Calculated properties

We ran r2SCAN+rVV10 on N-covered Ni(100) at a coverage of 12.5 N atoms/nm², starting from the clean surface (A = 0.96 nm² per surface cell) (remark: a lower structure may exist; a rebuilt layer, which a real surface needn't reach; its electronic state is in doubt; the slab may be too thin; this method missed its lab check on level shifts) and found that its Φ is 4.89 eV and its work function shift with respect to the unmodified surface is -0.17 eV. We ran r2SCAN+rVV10 on pseudomorphic Ir on bare MgO(100) (2 monolayers) and found that its Φ is 5.07 eV, its nearest-neighbor distance from the first layer to substrate O is 2.33 Å, its Bader charge per atom in the first layer is -0.14 e, its abs(μ_spin) per atom (Hirshfeld, top layer) is 1.25 Bohr magnetons and its Ed − EF of the surface layer is -2.22 eV. When an adlayer of PF3 on Si-terminated Mo3Si(110) (1.35 nm² cell) is calculated with rev-vdW-DF2, the electron work function at a surface coverage of 0.7 nm⁻² is 4.93 eV, the mean Bader charge per adsorbate at 0.7 per nm² is -0.21 e, the electron work function at a surface coverage of 1.5 nm⁻² is 5.11 eV, the mean Bader charge per adsorbate at 1.5 per nm² is -0.19 e, the electron work function at a surface coverage of 2.2 nm⁻² is 5.23 eV and the mean Bader charge per adsorbate at 2.2 per nm² is -0.18 e. When CH/Mo(111) (lateral cell area: 1.2 nm²) is calculated with rev-vdW-DF2 (remark: at best metastable in rev-vdW-DF2; lies above a mixture of thinner and denser layers in rev-vdW-DF2), the electron work function at a surface coverage of 6.7 nm⁻² is 3.86 eV and the mean Bader charge per adsorbate at 6.7 per nm² is -1.01 e.